| Compound | System | Theory | Remark | Maxwellian-averaged ionization rate coefficient at an electron temperature of 2 eV [m³/s] | Maxwellian-averaged ionization rate coefficient at an electron temperature of 3 eV [m³/s] | Maxwellian-averaged ionization rate coefficient at an electron temperature of 5 eV [m³/s] | Maxwellian-averaged ionization rate coefficient at an electron temperature of 10 eV [m³/s] |
|---|---|---|---|---|---|---|---|
| gaseous HfO(OH) | name: hydroxooxohafnium | binary-encounter-Bethe (BEB) theory on Hartree-Fock orbitals with an ωB97M-V threshold | not checked against measurements; Hartree-Fock's electronic state may differ from DFT's | 6.2e-16 | 3.2e-15 | 1.5e-14 | 6.2e-14 |
| gaseous LuF3 | name: lutetium trifluoride | binary-encounter-Bethe (BEB) theory on Hartree-Fock orbitals with an ωB97M-V threshold | not checked against measurements; its ionization threshold is unsure; Hartree-Fock's electronic state may differ from DFT's | 2e-17 | 3.2e-16 | 3.5e-15 | 2.7e-14 |
| gaseous InMeF2 | name: difluoro(methyl)indium | binary-encounter-Bethe (BEB) theory on Hartree-Fock orbitals with an ωB97M-V threshold | not checked against measurements | 5e-17 | 6.1e-16 | 5.6e-15 | 3.9e-14 |
| gaseous Mo(tBu)Cl5 | name: (tert-butyl)pentachloromolybdenum | binary-encounter-Bethe (BEB) theory on Hartree-Fock orbitals with an ωB97M-V threshold | not checked against measurements; Hartree-Fock's electronic state may differ from DFT's | 5.1e-16 | 4.8e-15 | 3.5e-14 | 1.9e-13 |
| gaseous RhFCl | name: chlorofluororhodium | binary-encounter-Bethe (BEB) theory on Hartree-Fock orbitals with an ωB97M-V threshold | not checked against measurements; Hartree-Fock's electronic state may differ from DFT's | 1.6e-16 | 1.4e-15 | 1e-14 | 5.5e-14 |
| gaseous HfF2 | name: hafnium difluoride | binary-encounter-Bethe (BEB) theory on Hartree-Fock orbitals with an ωB97M-V threshold | not checked against measurements; Hartree-Fock's electronic state may differ from DFT's; the spin-orbit correction may lower a closed shell slightly too much | 6.2e-16 | 3.2e-15 | 1.4e-14 | 5.2e-14 |
| gaseous CHBr3 | name: tribromomethane | binary-encounter-Bethe (BEB) theory on Hartree-Fock orbitals with an ωB97M-V threshold | not checked against measurements | 3.5e-16 | 3.1e-15 | 2.1e-14 | 1e-13 |
| gaseous SbH2 | name: antimony dihydride | binary-encounter-Bethe (BEB) theory on Hartree-Fock orbitals with an ωB97M-V threshold | not checked against measurements | 4.3e-16 | 2.7e-15 | 1.4e-14 | 5.7e-14 |
| gaseous GaO(OH) | name: hydroxooxogallium | binary-encounter-Bethe (BEB) theory on Hartree-Fock orbitals with an ωB97M-V threshold | not checked against measurements | 1.7e-16 | 1.3e-15 | 8.2e-15 | 4.1e-14 |
| gaseous Sb(SH)3 | name: tris(sulfanyl)antimony | binary-encounter-Bethe (BEB) theory on Hartree-Fock orbitals with an ωB97M-V threshold | not checked against measurements | 6.9e-16 | 5.1e-15 | 2.9e-14 | 1.3e-13 |
| gaseous W(CO)5(NH3) | name: amminepentacarbonyltungsten | binary-encounter-Bethe (BEB) theory on Hartree-Fock orbitals with an ωB97M-V threshold | not checked against measurements; its ionization threshold is unsure; Hartree-Fock's electronic state may differ from DFT's | 1.6e-15 | 7.7e-15 | 3.5e-14 | 1.5e-13 |
| gaseous Y(OMe) | name: methoxoyttrium | binary-encounter-Bethe (BEB) theory on Hartree-Fock orbitals with an ωB97M-V threshold | not checked against measurements; Hartree-Fock's electronic state may differ from DFT's | 3.6e-15 | 1.3e-14 | 4.1e-14 | 1.2e-13 |
| gaseous CoCl2(AsH3) | name: (arsine)dichlorocobalt | binary-encounter-Bethe (BEB) theory on Hartree-Fock orbitals with an ωB97M-V threshold | not checked against measurements; Hartree-Fock's electronic state may differ from DFT's | 2.9e-16 | 2.6e-15 | 1.8e-14 | 9.7e-14 |
| gaseous RhCp(PF3) | name: (cyclopentadienyl)(trifluorophosphine)rhodium | binary-encounter-Bethe (BEB) theory on Hartree-Fock orbitals with an ωB97M-V threshold | not checked against measurements; Hartree-Fock's electronic state may differ from DFT's; a ground state's spin is unsure | 9.9e-16 | 5.5e-15 | 2.9e-14 | 1.4e-13 |
| gaseous EtCpH | name: 1-ethylcyclopentadiene | binary-encounter-Bethe (BEB) theory on Hartree-Fock orbitals with an ωB97M-V threshold | not checked against measurements | 6e-16 | 3.9e-15 | 2.2e-14 | 1.1e-13 |
| gaseous ZrH2F | name: fluorodihydridozirconium | binary-encounter-Bethe (BEB) theory on Hartree-Fock orbitals with an ωB97M-V threshold | not checked against measurements; Hartree-Fock's electronic state may differ from DFT's | 3.8e-16 | 2.3e-15 | 1.2e-14 | 5.3e-14 |
| gaseous ZnCl2(NCMe) | name: (acetonitrile)dichlorozinc | binary-encounter-Bethe (BEB) theory on Hartree-Fock orbitals with an ωB97M-V threshold | not checked against measurements | 3.5e-16 | 3e-15 | 2e-14 | 1e-13 |
| gaseous Ir(C2H4)(CO) | name: carbonyl(ethylene)iridium | binary-encounter-Bethe (BEB) theory on Hartree-Fock orbitals with an ωB97M-V threshold | not checked against measurements; Hartree-Fock's electronic state may differ from DFT's | 6.3e-16 | 4.1e-15 | 2.2e-14 | 1e-13 |
| gaseous IrH2Cl | name: chlorodihydridoiridium | binary-encounter-Bethe (BEB) theory on Hartree-Fock orbitals with an ωB97M-V threshold | not checked against measurements; Hartree-Fock's electronic state may differ from DFT's | 4e-16 | 2.8e-15 | 1.7e-14 | 8e-14 |
| gaseous ZrF4(NCMe) | name: (acetonitrile)tetrafluorozirconium | binary-encounter-Bethe (BEB) theory on Hartree-Fock orbitals with an ωB97M-V threshold | not checked against measurements; its ionization threshold is unsure; Hartree-Fock's electronic state may differ from DFT's | 3.8e-17 | 6e-16 | 6.7e-15 | 5.3e-14 |
| gaseous AsOBr3 | name: tribromooxoarsenic | binary-encounter-Bethe (BEB) theory on Hartree-Fock orbitals with an ωB97M-V threshold | not checked against measurements | 3e-16 | 2.8e-15 | 2e-14 | 1.1e-13 |
| gaseous Ru(PF3)2 | name: bis(trifluorophosphine)ruthenium | binary-encounter-Bethe (BEB) theory on Hartree-Fock orbitals with an ωB97M-V threshold | not checked against measurements; Hartree-Fock's electronic state may differ from DFT's; a ground state's spin is unsure | 3.9e-16 | 2.6e-15 | 1.5e-14 | 8.3e-14 |
| gaseous Zn(NEtMe)2 | name: bis(ethylmethylamido)zinc | binary-encounter-Bethe (BEB) theory on Hartree-Fock orbitals with an ωB97M-V threshold | not checked against measurements | 1.2e-15 | 6.6e-15 | 3.5e-14 | 1.7e-13 |
| gaseous GaMe2(dmae) | name: (2-dimethylaminoethoxo)dimethylgallium | binary-encounter-Bethe (BEB) theory on Hartree-Fock orbitals with an ωB97M-V threshold | not checked against measurements | 4.9e-16 | 3.8e-15 | 2.5e-14 | 1.4e-13 |